Computed values

At the r²SCAN level, the Ag<sub>Cd</sub>-Cl<sub>Te</sub> associate in CdTe (defect charge of 0) (remark: such values missed their lab check, which had only other elements) shows a ΔE<sub>B</sub>(Te 3d) relative to the perfect crystal (initial state, mean of 3 atoms 3.5 Å from the defect centre) of -0.21 eV, a ΔE<sub>B</sub>(Cd 3d) relative to the perfect crystal (initial state, mean of 3 atoms 3.7 Å from the defect centre) of 0.18 eV, a ΔE<sub>B</sub>(Te 3d) relative to the perfect crystal (initial state, mean of 2 atoms 4.8 Å from the defect centre) of 0.07 eV, a ΔE<sub>B</sub>(Cd 3d) relative to the perfect crystal (initial state, mean of 3 atoms 5.8 Å from the defect centre) of -0.11 eV and a ΔE<sub>B</sub>(Te 3d) relative to the perfect crystal (initial state, mean of 3 atoms 5.9 Å from the defect centre) of 0.08 eV.